| Crystal | Symmetry | Functional | Result |
|---|---|---|---|
| trigonal Cd5HgTe6 | P3m1 | r²SCAN | unit cell dimension a 4.634 Å; cell parameter along the c axis 22.80 Å; volumetric mass density 5.987 g/cm³; average nearest-neighbor distance ⟨d_NN⟩ 2.840 Å |
| tetragonal Bi2ClLuO4 | P4/mmm | r²SCAN | theoretical direct band gap 2.098 eV |
| cubic Li4PdY | F-43m | PET-MAD-S 1.6 (machine-learned potential) | bulk modulus B 40 GPa |
| tetragonal HfMgSb | P4/nmm | PBEsol | lowest zone-centre optic mode frequency (negative when imaginary) 92.49 cm-1; phonon-limited basal-plane resistivity at room temperature 8.921 uOhm cm; phonon-limited resistivity along the c axis at room temperature 106.3 uOhm cm; dimensionless electron–phonon coupling λ_el-ph 0.101; electron mean free path (EMFP) at room temperature 24.90 nm |